Q: What does r²SCAN with HSE06 band edges give for a Ga_{In} center in indium gallium oxide InGaO3 (space group R-3)?
A: The transition level above valence band (+1/0) is 0.79 eV and the transition level below conduction band (+1/0) is 2.62 eV.

Q: What does r²SCAN+rVV10 with HSE06 band edges give for an As_{In} center in indium aluminum arsenide In2AlAs3 (space group I-4m2)?
A: The transition level above valence band (+2/+1) is 0.11 eV, the transition level below conduction band (+2/+1) is 1.01 eV, the transition level above valence band (+1/0) is 0.52 eV and the transition level below conduction band (+1/0) is 0.60 eV.

Q: What does DFT-HSE06 give for a Sr_{Ag} center in potassium silver arsenide K3Ag3As2 (space group R-3m)?
A: The transition level above valence band (+1/0) is 1.43 eV and the transition level below conduction band (+1/0) is 0.20 eV.

Q: What does DD-RSH-CAM give for an Al_{Zn} center in zinc beryllium selenide Zn3BeSe4 (space group I-42m) (crystallographic site 4d, (x, y, z) = (0, 0.5, 0.25)) (remark: further charges may be stable)?
A: The transition level above valence band (+1/-1) is 3.49 eV and the transition level below conduction band (+1/-1) is 0.10 eV.

Q: What does DFT-HSE06 give for a nearest-neighbor C_{O}–Ta_{Hf} pair in monoclinic hafnium(IV) oxide (remark: the host may rearrange around C_O–Ta_Hf(+5); C_O–Ta_Hf(+5) may not be converged)?
A: The transition level above valence band (+5/+4) is 2.19 eV and the transition level below conduction band (+5/+4) is 3.50 eV.

Task: estimate the r²SCAN with HSE06 band edges result for B on Dy's site in Dy2O3 (space group Ia-3) (site 8a at 0 0 0) (remark: 4f levels left out).
Answer: transition level above valence band (+1/0) 1.33 eV, transition level below conduction band (+1/0) 4.16 eV, transition level above valence band (0/-1) 5.04 eV and transition level below conduction band (0/-1) 0.45 eV

Q: What does DD-RSH-CAM give for a Zr_{Mg} center in magnesium zirconium nitride MgZrN2 (space group R-3m)?
A: The transition level above valence band (+2/+1) is 2.22 eV, the transition level below conduction band (+2/+1) is 0.01 eV, the transition level above valence band (+1/0) is 2.23 eV and the transition level below conduction band (+1/0) is 0.00 eV.

Q: What does r²SCAN with HSE06 band edges give for a Pb_{Bi} center in bismuth gallium iridium sulfide BiGaIr2S6 (space group P2_1/m)?
A: The transition level above valence band (0/-1) is 0.04 eV and the transition level below conduction band (0/-1) is 1.61 eV.

Q: What does r²SCAN+rVV10 with HSE06 band edges give for a Mo_{Te} center in ZnMoTeO6 (space group P2_12_12) (remark: further charges may be stable)?
A: The transition level above valence band (+2/+1) is 2.10 eV, the transition level below conduction band (+2/+1) is 2.03 eV, the transition level above valence band (+1/0) is 2.60 eV, the transition level below conduction band (+1/0) is 1.53 eV, the transition level above valence band (0/-1) is 3.17 eV and the transition level below conduction band (0/-1) is 0.96 eV.

Task: estimate the PBE0 result for a nearest-neighbor Si_{Al}–V_{O} pair in alpha-aluminum(III) oxide (remark: Si_Al–v_O can rearrange into a lower defect).
Answer: transition level above valence band (+3/+2) 3.46 eV, transition level above valence band (+2/+1) 3.77 eV, transition level above valence band (+1/-1) 6.67 eV and transition level above valence band (-1/-2) 7.28 eV

Task: estimate the r²SCAN+rVV10 with HSE06 band edges result for O on F's site in SbOF3 (space group P-1) (site 2i at 0.23 0.56 0.52) (remark: further charges may be stable).
Answer: transition level above valence band (0/-1) 2.30 eV and transition level below conduction band (0/-1) 2.60 eV

Q: What does DFT-HSE06 give for a Si_{As} center in beryllium arsenide BeAs2 (space group C2/c) (8f site at (0.24, 0.31, 0.25))?
A: The transition level above valence band (0/-1) is 0.03 eV and the transition level below conduction band (0/-1) is 0.98 eV.

Q: What does DD-RSH-CAM give for a V_{P} center in barium magnesium gallium phosphide Ba2MgGa2P4 (space group C2/m) (site multiplicity 4, Wyckoff letter i, coordinates 0.48, 0, 0.23)?
A: The transition level above valence band (+3/+1) is 0.36 eV and the transition level below conduction band (+3/+1) is 0.61 eV.

Task: estimate the DFT-HSE06 result for Te vacancy in CuGaTeS (space group Cc) (remark: further charges may be stable).
Answer: transition level above valence band (+2/0) 0.24 eV, transition level below conduction band (+2/0) 1.39 eV, transition level above valence band (0/-2) 1.22 eV and transition level below conduction band (0/-2) 0.41 eV

Q: What does r²SCAN with HSE06 band edges give for an Ag_{i} center in delafossite silver gallate (space group R-3m)?
A: The transition level above valence band (+1/0) is 1.98 eV and the transition level below conduction band (+1/0) is 0.04 eV.

Q: What does DD-RSH-CAM give for S vacancy in Y3GaS6 (space group Cmc21) (site 8b at 0.16 0.03 0.29) (remark: further charges may be stable)?
A: The transition level above valence band (+2/+1) is 2.77 eV, the transition level below conduction band (+2/+1) is 0.77 eV, the transition level above valence band (+1/0) is 3.11 eV and the transition level below conduction band (+1/0) is 0.42 eV.

Q: What does DFT-HSE06 give for a P_{i} center in ordered GaAs0.75P0.25 (space group P-43m)?
A: The transition level above valence band (+1/0) is 0.76 eV, the transition level below conduction band (+1/0) is 0.91 eV, the transition level above valence band (0/-1) is 0.88 eV and the transition level below conduction band (0/-1) is 0.79 eV.

Q: What does r²SCAN with HSE06 band edges give for a Mg_{Lu} center in lutetium gallium sulfide Lu5GaS9 (space group P-1) (site multiplicity 2, Wyckoff letter i, coordinates 0.25, 0.49, 0.01) (remark: further charges may be stable)?
A: The transition level above valence band (0/-1) is 0.32 eV and the transition level below conduction band (0/-1) is 2.44 eV.

Task: estimate the DD-RSH-CAM result for a Mg_{Al} center in indium aluminum antimonide In2AlSb3 (space group I-4m2).
Answer: transition level above valence band (0/-1) 0.02 eV and transition level below conduction band (0/-1) 1.00 eV

Q: What does r²SCAN with HSE06 band edges give for Au on La's site in hexagonal La2O3 (space group P-3m1) (remark: further charges may be stable)?
A: The transition level above valence band (+3/+2) is 0.73 eV, the transition level below conduction band (+3/+2) is 4.56 eV, the transition level above valence band (+2/0) is 1.17 eV, the transition level below conduction band (+2/0) is 4.12 eV, the transition level above valence band (0/-2) is 2.27 eV and the transition level below conduction band (0/-2) is 3.02 eV.

Q: What does r²SCAN+rVV10 with HSE06 band edges give for a Ba_{In} center in Ba3InSe4Br (space group I4/mcm)?
A: The transition level above valence band (+3/+1) is 0.47 eV, the transition level below conduction band (+3/+1) is 2.68 eV, the transition level above valence band (0/-1) is 1.05 eV and the transition level below conduction band (0/-1) is 2.10 eV.

Task: estimate the r²SCAN+rVV10 with HSE06 band edges result for a V_{S} center in Cu2MgSiTe3S (space group Cm).
Answer: transition level above valence band (0/-1) 1.28 eV, transition level below conduction band (0/-1) 0.44 eV, transition level above valence band (-1/-2) 1.57 eV and transition level below conduction band (-1/-2) 0.15 eV

Q: What does DFT-HSE06 give for a Li_{Zn} center in KZn2(BO3)Cl2 (space group R32) (remark: further charges may be stable)?
A: The transition level above valence band (0/-1) is 0.97 eV and the transition level below conduction band (0/-1) is 4.62 eV.

Task: estimate the DD-RSH-CAM result for Mg on Sb's site in rhombohedral Sb2Te3 (space group R-3m).
Answer: transition level above valence band (0/-1) 0.00 eV and transition level below conduction band (0/-1) 0.30 eV